Computed values

compound & case & functional & remark & standard Gibbs energy change at 25 °C [kJ mol⁻¹] \\
\hline
aqueous conversion of [CrCl(H2O)4]⁺ (square pyramidal, quintet) to [CrCl(H2O)3]⁺ (square planar, quintet) & balanced by liquid water & ωB97M-V/SMD//B3LYP-D4 with no outer waters & not checked against measurements & 12.7 \\
the aqueous conversion of [Y(HO2)2(H2O)5]⁺ (capped square antiprismatic, singlet, ligand bound by 2 O and 2 OH, protonated at coordinated O ×2) to [Y(HO2)2(H2O)4]⁺ (dodecahedral, singlet, ligand bound by 2 O and 2 OH, protonated at coordinated O ×2) & balanced by liquid water; ligand, in any protonation state: peroxide & ωB97M-V/SMD//B3LYP-D4 with 12 explicit outer waters and a learned potential's vibrations & not checked against measurements; unsure by about 10 kJ/mol & 11.0 \\
the aqueous conversion of [CuBr(H2O)3] (tetrahedral, singlet) to [CuBr(H2O)2] (T-shaped, singlet) & balanced by liquid water & ωB97M-V/SMD//B3LYP-D4 with 12 explicit outer waters and a learned potential's vibrations & not checked against measurements; unsure by about 10 kJ/mol & 2.0 \\
aqueous conversion of [VOF(OH)2] (tetrahedral, singlet) to [VO2F(H2O)2] (trigonal bipyramidal, singlet) & balanced by liquid water & r2SCAN-D4/SMD//B3LYP-D4 with no outer waters & not checked against measurements & 27.2 \\
aqueous conversion of [TeCl(OH)3(H2O)2] (distorted octahedral, singlet) to [TeCl(OH)3] (seesaw, singlet) & balanced by liquid water & LC-ωPBE-D3(BJ)/SMD//B3LYP-D4 with no outer waters & not checked against measurements & -22.2 \\
aqueous conversion of [Hf(HPO4)(H2PO4)(OH)(H2O)3] (pentagonal bipyramidal, singlet, ligand bound by 3 phosphoryl O, protonated at phosphoryl O ×3) to [Hf(HPO4)(H2PO4)(OH)(H2O)4] (pentagonal bipyramidal, singlet, ligand bound by 2 phosphoryl O, protonated at phosphoryl O ×3) & balanced by liquid water; ligand, in any protonation state: phosphate & PBE0-D3(BJ)/SMD//B3LYP-D4 with no outer waters & not checked against measurements & 25.9 \\
aqueous conversion of [Fe(H2PO2)(H2O)5]²⁺ (octahedral, sextet, ligand bound by 1 O) to [Fe(H2PO2)(H2O)6]²⁺ (pentagonal bipyramidal, sextet, ligand bound by 1 O) & balanced by liquid water; ligand, in any protonation state: hypophosphite & ωB97M-V/SMD//B3LYP-D4 with no outer waters & not checked against measurements & 36.3 \\
aqueous conversion of [Hf(C6H6O7)(H2O)5]²⁺ (dodecahedral, singlet, ligand bound by 1 alcohol OH and 2 carboxyl O, protonated at carboxyl O and coordinated alcohol O) to [Hf(C6H6O7)(H2O)6]²⁺ (dodecahedral, singlet, ligand bound by 1 alcohol O and 1 carboxyl O, protonated at carboxyl O ×2) & balanced by liquid water; ligand, in any protonation state: citrate & ωB97M-V/SMD//B3LYP-D4 with no outer waters & not checked against measurements & 31.4 \\
aqueous conversion of [Fe(C2H6NO)(H2O)4]²⁺ (octahedral, sextet, ligand bound by 1 alcohol O and 1 amine N) to [Fe(C2H7NO)(OH)(H2O)3]²⁺ (octahedral, sextet, ligand bound by 1 alcohol OH and 1 amine N, protonated at coordinated alcohol O) & balanced by liquid water; ligand, in any protonation state: ethanolamine & ωB97M-V/SMD//B3LYP-D4 with no outer waters & not checked against measurements & 0.0 \\
the aqueous conversion of [Zr(C3H6NO2)(OH)3(H2O)] (distorted octahedral, singlet, ligand bound by 1 amine N and 1 carboxyl O) to [Zr(C3H7NO2)(OH)4(H2O)] (octahedral, singlet, ligand bound by 1 carboxyl O, protonated at amine N) & balanced by liquid water; ligand, in any protonation state: L-alaninate & r2SCAN-D4/SMD//B3LYP-D4 with no outer waters & not checked against measurements & 10.8 \\
the aqueous conversion of [In(C9H6NO)(H2O)4]²⁺ (octahedral, singlet, ligand bound by 1 phenolic O and 1 ring N) to [In(C9H6NO)(H2O)5]²⁺ (pentagonal bipyramidal, singlet, ligand bound by 1 phenolic O and 1 ring N) & balanced by liquid water; ligand, in any protonation state: 8-hydroxyquinolinate & PBE0-D3(BJ)/SMD//B3LYP-D4 with no outer waters & not checked against measurements; a structure keeps a stray imaginary mode & 21.3 \\
aqueous conversion of [In(N2H5)(OH)(H2O)4]³⁺ (octahedral, singlet, ligand bound by 1 amine N, protonated at amine N) to [In(N2H4)(H2O)5]³⁺ (octahedral, singlet, ligand bound by 1 amine N) & balanced by liquid water; ligand, in any protonation state: hydrazine & ωB97M-V/SMD//B3LYP-D4 with 12 explicit outer waters and a learned potential's vibrations & not checked against measurements; unsure by about 10 kJ/mol & 19.0 \\
aqueous conversion of [Bi(H2PO4)(H2O)7]²⁺ (square antiprismatic, singlet, ligand bound by 1 phosphoryl O, protonated at phosphoryl O ×2) to [Bi(H2PO4)(H2O)6]²⁺ (capped trigonal prismatic, singlet, ligand bound by 1 phosphoryl O, protonated at phosphoryl O ×2) & balanced by liquid water; ligand, in any protonation state: phosphate & r2SCAN-D4/SMD//B3LYP-D4 with no outer waters & not checked against measurements & 4.3 \\
aqueous conversion of [B(C6H4O2)(OH)2]⁻ (tetrahedral, singlet, ligand bound by 2 phenolic O) to [B(C6H5O2)(OH)3]⁻ (tetrahedral, singlet, ligand bound by 1 phenolic O, protonated at phenolic O) & balanced by liquid water; ligand, in any protonation state: catecholate & r2SCAN-D4/SMD//B3LYP-D4 with no outer waters & not checked against measurements & 27.7 \\
aqueous conversion of [Cu(C6H4N3)(H2O)] (linear, singlet, ligand bound by 1 ring N) to [Cu(C6H5N3)(OH)] (linear, singlet, ligand bound by 1 ring N, protonated at ring N) & balanced by liquid water; ligand, in any protonation state: benzotriazole & ωB97M-V/SMD//B3LYP-D4 with no outer waters & not checked against measurements & 13.5 \\
the aqueous conversion of [Hf(CH3O3S)(OH)3(H2O)2] (distorted octahedral, singlet, ligand bound by 1 sulfuryl O) to [Hf(CH3O3S)(OH)3(H2O)] (octahedral, singlet, ligand bound by 2 sulfuryl O) & balanced by liquid water; ligand, in any protonation state: methanesulfonate & r2SCAN-D4/SMD//B3LYP-D4 with no outer waters & not checked against measurements & 18.2 \\